Calculated properties

Calculations on an O atom (bonded to 1 In and 2 Ga at 1.84 to 2.10 Å) in a-InGaO (In:Ga = 1:2) (quenched, defect-free, sample ID 6) with HSE06 on r²SCAN geometries (remark: such values missed their lab check; a learned potential made the glass) yield a nuclear quadrupole coupling constant C_Q of ¹⁷O of 5.52 MHz.

With LAK ΔSCF on r²SCAN geometries, we obtain for an O atom (neighbours In at 2.08 Å (which has 5 O), Ga at 2.11 Å (5 O), In at 2.14 Å (5 O), Zn at 2.14 Å (4 O); 2.79 Å from the defect) at an O vacancy (charge +2; the missing O was bonded to 1 In, 1 Ga and 1 Zn; nearest metals Zn at 2.3 Å, In at 2.4 Å, Ga at 2.6 Å, In at 3.0 Å and In at 3.2 Å) in amorphous mixed oxide of indium, gallium and zinc in the atomic proportions 2:3:1 (remark: not checked against measurements; a learned potential made the glass; includes a lasting rearrangement of the glass; without the cell's charged background, about 0.2 eV higher per unit of positive charge) a core-electron binding energy shift ΔCEBE of O 1s from the O mean in the defect-free film of -0.04 eV.

Calculations on a free-standing 0.44 nm diameter [110] nanowire of cubic Mo3Al (space group No. 223) (7 atoms per unit cell, composition Al2Mo5) with PBEsol on rescaled r²SCAN geometries (remark: functionals differ widely on its moments) yield a DOS at EF of 0.773 states/(eV atom).

With DFT-HSE06, we obtain for the complex formed by a hafnium-for-aluminum substitution and a silicon-for-aluminum substitution in θ-alumina (space group No. 12) (charge +1, spin 1/2, on the Al site with 4 O at a mean 1.77 Å and the Al site with 6 O at a mean 1.93 Å, about Cs symmetry, nucleus: Al with 6 O at 1.81 to 2.00 Å, 3.05 Å from the atom with the most spin, mean of 2 alike) (remark: this charge is never the stable one; the isotropic part lacks core polarization) a smallest-magnitude principal value of the ²⁷Al hyperfine tensor of 62.5 MHz, an intermediate-magnitude principal value of the ²⁷Al hyperfine tensor of 62.9 MHz and a largest-magnitude principal component of A(²⁷Al) of 67.9 MHz.

Calculations on gaseous PdI2 (name: palladium diiodide) with binary-encounter-Bethe (BEB) theory on G0W0 levels//ωB97X-D3(BJ) (remark: not checked against measurements) yield a 70 eV total electron ionisation (EI) cross-section of 17.1 Å², a 100 eV total electron ionisation (EI) cross-section of 16.2 Å², a 200 eV total electron ionisation (EI) cross-section of 12.5 Å², a 500 eV total electron ionisation (EI) cross-section of 7.21 Å² and a 1000 eV total electron ionisation (EI) cross-section of 4.33 Å².

With RPBE//rev-vdW-DF2, we obtain for the reaction Ni(CH2CHCH2)(Cp)* → Ni(cyclo[CCHCHCHCH])(CH2CHCH2)* + H* on Si-terminated NiSi2(111) precovered with 5.2 CH2CHCH2 per nm² (lateral cell area: 1.15 nm²) (remark: the surface itself rearranges; the layer rearranges into a lower form than its reference; the layer has a lower arrangement that the search missed; the saddle has no imaginary mode on a rigid slab; counts from the reactant's rearranged layer; the search may have missed a lower arrangement of the layer; a lower path may have been missed; the reactant is unbound in this method, so this means little) a barrier height from the adsorbed reactant to the transition state of 2.93 eV.

With RPBE on r²SCAN geometries, we obtain for rhodium hopping between interstitial positions in tetragonal TiTaN2 (space group No. 141) (chemically ordered alloy) (remark: not checked against measurements) an energy barrier for migration parallel to [100] of 0.84 eV, a migration energy for three-dimensional diffusion of 0.98 eV and a dissolution energy of Rh at the rate-limiting saddle point (reference: bulk rhodium) of 8.19 eV.

With DD-r²SCAN, we obtain for the complex formed by an aluminum-for-silicon substitution and oxygen in an interstitial position in 4H-silicon carbide (space group No. 186) (most stable geometry for each charge state) (remark: not checked against measurements) an E(+/0) - E_VBM of 0.27 eV, a pressure dependence of the (+1/0) level above EV, d(ET − EV)/dP of 3 meV/GPa and a d[EC − ε(+1/0)]/dP of 0 meV/GPa.